DFT results

When the reaction Sc* + 3 F* + PEt3(g) → Sc vacancy + ScF3(PEt3)(g) at a top Sc atom (originally bonded to 5 F) on five-coordinate site of ScF$_{3}$(100) (A = 1.62 nm² per surface cell) is calculated with ωB97M-V//r2SCAN+rVV10 (remark: not checked against measurements; includes a rearrangement of the surface; the vacancy's form may be peculiar to r2SCAN+rVV10), the overall reaction energy per atom removed is 4.04 eV.
When the reaction Al* + 3 F* + 2 PEt3(g) → Al vacancy + AlF3(PEt3)2(g) at a top Al atom (originally bonded to 3 F and 3 O) on fluorinated α-Al$_{2}$O$_{3}$(0001) with 10.2×10¹⁴ F/cm² (1.37 nm² supercell with the surface rebuilt) is calculated with RPBE//r2SCAN+rVV10 (remark: not checked against measurements; the surface has many rebuilt forms, and lower ones may exist), the overall reaction energy per atom removed is 1.23 eV.
We ran ωB97M-V//r2SCAN+rVV10 on the etch reaction SrF2(s) + 2 HI(g) → SrI2(g) + 2 HF(g) of periodic bulk crystal of SrF$_{2}$ (space group Fm-3m) (remark: only r2SCAN+rVV10 has a lab check's verdict) and found that its overall reaction energy per atom removed is 3.75 eV.
When the etch reaction PbF2(s) + PMe3(g) → PbF2(PMe3)(g) of bulk PbF2 (space group Fm-3m) is calculated with RPBE//r2SCAN+rVV10 (remark: only r2SCAN+rVV10 has a lab check's verdict), the overall reaction energy per atom removed is 0.81 eV.
We ran rev-vdW-DF2//r2SCAN+rVV10 on the etch reaction ZrF4(s) + 2 CH3CN(g) → ZrF4(CH3CN)2(g) of periodic bulk crystal of ZrF$_{4}$ (space group C2/c) (remark: only r2SCAN+rVV10 has a lab check's verdict) and found that its overall reaction energy per atom removed is 0.77 eV.
We ran ωB97M-V//r2SCAN+rVV10 on the reaction Ni* + 2 Cl* + 2 PEt3(g) → NiCl2(PEt3)2(g) at the added Ni atom (originally bonded to 4 Cl) on (10-14) NiCl$_{2}$ with one additional NiCl$_{2}$ unit (A = 1.44 nm² per surface cell) (remark: not checked against measurements; another spin state is close in energy) and found that its overall reaction energy per atom removed is -1.63 eV.
When the reaction Al* + 3 F* + NH3(g) → Al vacancy + AlF2(NH2)(g) + HF(g) at a top Al atom (originally bonded to 6 F) on α-AlF$_{3}$(01-12) at its sixfold-coordinated site (A = 1.92 nm² per surface cell) is calculated with r2SCAN+rVV10 (remark: this method missed its lab check on which materials etch), the overall reaction energy per atom removed is 6.62 eV.
We ran HSE06-D3(BJ)//r2SCAN+rVV10 on the reaction Ga* + 3 F* + 2 Ga(NMe2)3(g) → 3 GaF(NMe2)2(g) at the added Ga atom (originally bonded to 6 F) on (01-12) GaF$_{3}$ with one additional GaF$_{3}$ unit (A = 2.01 nm² per surface cell) (remark: r2SCAN+rVV10 missed its lab check on which materials etch) and found that its overall reaction energy per atom removed is 1.79 eV.
We ran r2SCAN+rVV10 on the etch reaction CuCl(s) + PEt3(g) → CuCl(PEt3)(g) of periodic bulk crystal of CuCl (space group F-43m) and found that its overall reaction energy per atom removed is -0.10 eV.
We ran rev-vdW-DF2//r2SCAN+rVV10 on the reaction Hf* + 4 F* + 3 HI(g) → HfFI3(g) + 3 HF(g) at the added Hf atom (originally bonded to 6 F) on (100) HfF$_{4}$ with one additional HfF$_{4}$ unit (A = 1.52 nm² per surface cell) (remark: r2SCAN+rVV10 missed its lab check on which materials etch) and found that its overall reaction energy per atom removed is 2.47 eV.
We ran r2SCAN+rVV10 on the etch reaction Ni(s) + Hhfac(g) → Ni(hfac)(g) + 0.5 H2(g) of bulk Ni (space group Fm-3m) and found that its overall reaction energy per atom removed is 2.33 eV.
When the reaction In* + 3 F* + Hdmae(g) → In vacancy + InF2(dmae)(g) + HF(g) (dmae = 2-dimethylaminoethoxide) at a top In atom (originally bonded to 6 F) on (01-12) surface of InF$_{3}$ (A = 1.17 nm² per surface cell) is calculated with ωB97M-V//r2SCAN+rVV10 (remark: r2SCAN+rVV10 missed its lab check on which materials etch), the overall reaction energy per atom removed is 4.00 eV.
We ran rev-vdW-DF2//r2SCAN+rVV10 on the reaction Mg* + 2 F* + 2 Al(CH3)3(g) → Mg vacancy + Mg(CH3)2(g) + 2 AlF(CH3)2(g) at a top Mg atom (originally bonded to 3 O and 3 F) on fluorinated MgO(111), with 13.1 F per nm² (A = 1.22 nm² per surface cell) (remark: r2SCAN+rVV10 missed its lab check on which materials etch) and found that its overall reaction energy per atom removed is 6.21 eV.
When the etch reaction FeF3(s) + HCl(g) → FeF2Cl(g) + HF(g) of periodic bulk crystal of FeF$_{3}$ (space group R-3c) is calculated with r2SCAN+rVV10, the overall reaction energy per atom removed is 2.66 eV.
When the reaction Sn* + 4 F* + Hacnac(g) → Sn vacancy + SnF3(acnac)(g) + HF(g) (acnac = 4-iminopent-2-en-2-olate) at a top Sn atom (originally bonded to 6 F) on (001) surface of SnF$_{4}$ (A = 1.65 nm² per surface cell) is calculated with r2SCAN+rVV10 (remark: this method missed its lab check on which materials etch), the overall reaction energy per atom removed is 3.86 eV.
When the reaction Co* + 2 Cl* + en(g) → CoCl2(en)(g) (en = ethylenediamine) at the added Co atom (originally bonded to 4 Cl) on CoCl2(10-14) with one added CoCl2 unit (1.49 nm² cell) is calculated with RPBE//r2SCAN+rVV10 (remark: not checked against measurements; its electronic state is in doubt), the overall reaction energy per atom removed is -1.14 eV.
We ran rev-vdW-DF2//r2SCAN+rVV10 on the reaction Mg* + 2 F* + 2 CH3SH(g) → Mg vacancy + Mg(SCH3)2(g) + 2 HF(g) at a top Mg atom (originally bonded to 5 F) on MgF2(110) (1.58 nm² cell) (remark: r2SCAN+rVV10 missed its lab check on which materials etch) and found that its overall reaction energy per atom removed is 6.86 eV.
When the reaction Hf* + 4 F* + Si(CH3)3(OCH3)(g) → Hf vacancy + HfF3(OCH3)(g) + SiF(CH3)3(g) at a top Hf atom (originally bonded to 6 F; already out on the surface, 6.3 Å from its lattice site) on fluorinated monoclinic HfO2(-111), with 18.3 F per nm² (in a rebuilt form of the surface, 1.31 nm² cell) is calculated with r2SCAN+rVV10 (remark: this method missed its lab check on which materials etch; the surface has many rebuilt forms, and lower ones may exist; the surface is metastable, as it has a lower form), the overall reaction energy per atom removed is 2.41 eV.
We ran r2SCAN+rVV10 on the reaction Cu* + 2 Cl* + SMe2(g) → Cu vacancy + CuCl2(SMe2)(g) at a top Cu atom (originally bonded to 4 Cl) on (001) surface of CuCl$_{2}$ (A = 1.67 nm² per surface cell) (remark: not checked against measurements; a lower magnetic state may exist) and found that its overall reaction energy per atom removed is 2.15 eV.
We ran HSE06-D3(BJ)//r2SCAN+rVV10 on the reaction Y* + 3 F* + 2 Hacac(g) → YF(acac)2(g) + 2 HF(g) at the added Y atom (originally bonded to 6 F) on (010) YF$_{3}$ with one additional YF$_{3}$ unit (A = 1.66 nm² per surface cell) (remark: r2SCAN+rVV10 missed its lab check on which materials etch) and found that its overall reaction energy per atom removed is 2.06 eV.
We ran r2SCAN+rVV10 on the reaction In* + 3 F* + 2 NH3(g) → In vacancy + InF(NH2)2(g) + 2 HF(g) at a top In atom (originally bonded to 3 O and 3 F) on fluorinated bixbyite In$_{2}$O$_{3}$(111), F areal density 3.4 × 10¹⁴ cm⁻² (A = 1.78 nm² per surface cell) (remark: this method missed its lab check on which materials etch) and found that its overall reaction energy per atom removed is 7.52 eV.
When the reaction Ni* + 2 F* + 2 SiI4(g) → Ni vacancy + NiI2(g) + 2 SiFI3(g) at a top Ni atom (originally bonded to 5 F) on NiF2(110) (1.20 nm² cell) is calculated with HSE06-D3(BJ)//r2SCAN+rVV10 (remark: r2SCAN+rVV10 missed its lab check on which materials etch), the overall reaction energy per atom removed is 2.72 eV.
When the reaction Mn* + 2 Cl* + iPrOH(g) → Mn vacancy + MnCl(OiPr)(g) + HCl(g) at a top Mn atom (originally bonded to 5 Cl) on (10-14) surface of MnCl$_{2}$ (A = 1.58 nm² per surface cell) is calculated with r2SCAN+rVV10 (remark: this method missed its lab check on which materials etch), the overall reaction energy per atom removed is 3.61 eV.
When the etch reaction 1/2 Ga2O3(s) + 3 HCl(g) + THF(g) → GaCl3(THF)(g) + 1.5 H2O(g) of periodic bulk crystal of Ga$_{2}$O$_{3}$ (space group C2/m) is calculated with HSE06-D3(BJ)//r2SCAN+rVV10 (remark: only r2SCAN+rVV10 has a lab check's verdict), the overall reaction energy per atom removed is -1.29 eV.